Computed values

| formula | space group | method | result |
|---|---|---|---|
| Gd₂GeB₂O₈ | Pbcn | r2SCAN | rms displacement at 298 K (Gd, a) 0.062 Å; rms displacement at 298 K (Gd, b) 0.065 Å; rms displacement at 298 K (Gd, c) 0.075 Å; rms displacement at 298 K (Ge, a) 0.058 Å; rms displacement at 298 K (Ge, b) 0.064 Å; rms displacement at 298 K (Ge, c) 0.067 Å |
| AuOCl | R-3 | r2SCAN | rms displacement at 298 K (Au, c) 0.090 Å; rms displacement at 298 K (Au, perpendicular to c) 0.090 Å; rms displacement at 298 K (O, c) 0.102 Å; rms displacement at 298 K (O, perpendicular to c) 0.099 Å; rms displacement at 298 K (Cl, c) 0.125 Å; rms displacement at 298 K (Cl, perpendicular to c) 0.157 Å |
| ZnIrTaO₆ | P4₂nm | r2SCAN | rms displacement at 298 K (O, c) 0.070 Å; rms displacement at 298 K (O, perpendicular to c) 0.078 Å |
| Na2CrTi2Se6 | P-1 | r2SCAN | rms displacement at 298 K (Na, a) 0.158 Å; rms displacement at 298 K (Na, b) 0.154 Å; rms displacement at 298 K (Na, c) 0.130 Å; rms displacement at 298 K (Cr, a) 0.087 Å; rms displacement at 298 K (Cr, b) 0.087 Å; rms displacement at 298 K (Cr, c) 0.101 Å |
| Er₃Al₂ | P4₂/mnm | r2SCAN | rms displacement at 298 K (Er, c) 0.092 Å; rms displacement at 298 K (Er, perpendicular to c) 0.093 Å; rms displacement at 298 K (Al, c) 0.098 Å; rms displacement at 298 K (Al, perpendicular to c) 0.090 Å |
| NaBe₄SbO₇ | P6₃mc | r2SCAN | rms displacement at 298 K (O, c) 0.070 Å; rms displacement at 298 K (O, perpendicular to c) 0.070 Å |
| tetragonal La-1111 | - | r2SCAN | rms displacement at 298 K (O, c) 0.098 Å; rms displacement at 298 K (O, perpendicular to c) 0.077 Å |
| CrTiWO₆ | P4₂nm | r2SCAN+U | rms displacement at 298 K (O, c) 0.064 Å; rms displacement at 298 K (O, perpendicular to c) 0.071 Å |
| Zr₄Zn₂O | C2/m | r2SCAN | rms displacement at 298 K (O, a) 0.073 Å; rms displacement at 298 K (O, b) 0.069 Å; rms displacement at 298 K (O, c) 0.082 Å |
| NaInSi₂O₆ | C2/c | r2SCAN | rms displacement at 298 K (Na, a) 0.171 Å; rms displacement at 298 K (Na, b) 0.112 Å; rms displacement at 298 K (Na, c) 0.124 Å; rms displacement at 298 K (In, a) 0.067 Å; rms displacement at 298 K (In, b) 0.069 Å; rms displacement at 298 K (In, c) 0.065 Å |
| Sr2GeO4 | Fddd | r2SCAN | rms displacement at 298 K (O, a) 0.103 Å; rms displacement at 298 K (O, b) 0.106 Å; rms displacement at 298 K (O, c) 0.100 Å |
| MgZn₂WO₆ | R3 | r2SCAN | rms displacement at 298 K (Mg, c) 0.080 Å; rms displacement at 298 K (Mg, perpendicular to c) 0.071 Å; rms displacement at 298 K (Zn, c) 0.144 Å; rms displacement at 298 K (Zn, perpendicular to c) 0.079 Å; rms displacement at 298 K (W, c) 0.058 Å; rms displacement at 298 K (W, perpendicular to c) 0.061 Å |
| olivine lithium manganese arsenate | - | r2SCAN+U | rms displacement at 298 K (Li, a) 0.177 Å; rms displacement at 298 K (Li, b) 0.141 Å; rms displacement at 298 K (Li, c) 0.128 Å; rms displacement at 298 K (Mn, a) 0.081 Å; rms displacement at 298 K (Mn, b) 0.084 Å; rms displacement at 298 K (Mn, c) 0.089 Å |
| NiSi(BO₃)₂ | R3̄ | r2SCAN+U | rms displacement at 298 K (Ni, c) 0.063 Å; rms displacement at 298 K (Ni, perpendicular to c) 0.059 Å; rms displacement at 298 K (Si, c) 0.055 Å; rms displacement at 298 K (Si, perpendicular to c) 0.049 Å; rms displacement at 298 K (B, c) 0.068 Å; rms displacement at 298 K (B, perpendicular to c) 0.055 Å |
| NaCuPO4 | P212121 | r2SCAN | rms displacement at 298 K (P, a) 0.071 Å; rms displacement at 298 K (P, b) 0.089 Å; rms displacement at 298 K (P, c) 0.073 Å; rms displacement at 298 K (O, a) 0.091 Å; rms displacement at 298 K (O, b) 0.112 Å; rms displacement at 298 K (O, c) 0.099 Å |
| RhSbSe₄ | C2/m | r2SCAN+rVV10 | rms displacement at 298 K (Rh, a) 0.087 Å; rms displacement at 298 K (Rh, b) 0.066 Å; rms displacement at 298 K (Rh, c) 0.066 Å; rms displacement at 298 K (Sb, a) 0.109 Å; rms displacement at 298 K (Sb, b) 0.075 Å; rms displacement at 298 K (Sb, c) 0.074 Å |
| Nd3FeO6 | Cmc21 | r2SCAN+U | rms displacement at 298 K (Nd, a) 0.068 Å; rms displacement at 298 K (Nd, b) 0.069 Å; rms displacement at 298 K (Nd, c) 0.067 Å; rms displacement at 298 K (Fe, a) 0.078 Å; rms displacement at 298 K (Fe, b) 0.072 Å; rms displacement at 298 K (Fe, c) 0.062 Å |
| Ba2ZnS3 | Pnma | r2SCAN+rVV10 | rms displacement at 298 K (S, a) 0.098 Å; rms displacement at 298 K (S, b) 0.097 Å; rms displacement at 298 K (S, c) 0.096 Å |
| TmWO₄Cl | P1̄ | r2SCAN | rms displacement at 298 K (Tm, a) 0.079 Å; rms displacement at 298 K (Tm, b) 0.078 Å; rms displacement at 298 K (Tm, c) 0.086 Å; rms displacement at 298 K (W, a) 0.081 Å; rms displacement at 298 K (W, b) 0.072 Å; rms displacement at 298 K (W, c) 0.082 Å |
| NiTiF₆ | R3̄ | r2SCAN+U | rms displacement at 298 K (Ni, c) 0.078 Å; rms displacement at 298 K (Ni, perpendicular to c) 0.082 Å; rms displacement at 298 K (Ti, c) 0.073 Å; rms displacement at 298 K (Ti, perpendicular to c) 0.078 Å; rms displacement at 298 K (F, c) 0.113 Å; rms displacement at 298 K (F, perpendicular to c) 0.111 Å |
| (HNO3)(XeF2) | Pnma | r2SCAN+rVV10 | rms displacement at 298 K (F, a) 0.172 Å; rms displacement at 298 K (F, b) 0.210 Å; rms displacement at 298 K (F, c) 0.188 Å |
| Mg₁₄NiVO₁₆ | P4/mmm | r2SCAN+U | rms displacement at 298 K (Mg, c) 0.063 Å; rms displacement at 298 K (Mg, perpendicular to c) 0.063 Å; rms displacement at 298 K (Ni, c) 0.058 Å; rms displacement at 298 K (Ni, perpendicular to c) 0.058 Å; rms displacement at 298 K (V, c) 0.051 Å; rms displacement at 298 K (V, perpendicular to c) 0.053 Å |
| Zr2Pt2GaBi | I-42d | r2SCAN | rms displacement at 298 K (Zr, c) 0.065 Å; rms displacement at 298 K (Zr, perpendicular to c) 0.067 Å; rms displacement at 298 K (Pt, c) 0.068 Å; rms displacement at 298 K (Pt, perpendicular to c) 0.068 Å; rms displacement at 298 K (Ga, c) 0.075 Å; rms displacement at 298 K (Ga, perpendicular to c) 0.079 Å |
| CsPSeS₂ | Immm | r2SCAN+rVV10 | rms displacement at 298 K (Se, a) 0.167 Å; rms displacement at 298 K (Se, b) 0.160 Å; rms displacement at 298 K (Se, c) 0.155 Å; rms displacement at 298 K (S, a) 0.149 Å; rms displacement at 298 K (S, b) 0.203 Å; rms displacement at 298 K (S, c) 0.161 Å |